Computed values

Q: What does rev-vdW-DF2 give for SiH3CH3_ad → CH3_ad + SiH3_ad on Br-precovered NbSi2(10-12) (Si-term., 6.5 Br_ad/nm²) (cell cross-section 1.53 nm^2) (remark: the surface itself rearranges; the layer rearranges into a higher form than its reference, and a lower one may exist)?
A: The r(C···Si) of the scissile bond in the transition structure is 2.11 Å, the ν_imag of the transition state (magnitude, slab frozen) is 222 1/cm, the transition-state net Bader charge of the adsorbate is -0.50 e and the ZPE correction to E_a,fwd is -0.08 eV.

Q: What does rev-vdW-DF2 give for the reaction SiF2CH3* → CH3* + SiF2* on Si/Ti-terminated Ti5Si3(0001) (remark: the program warned about an electronic state)?
A: The r(C···Si) of the scissile bond in the transition structure is 3.38 Å, the ν_imag of the transition state (magnitude, slab frozen) is 69 1/cm, the transition-state net Bader charge of the adsorbate is -1.17 e and the ZPE correction to E_a,fwd is -0.09 eV.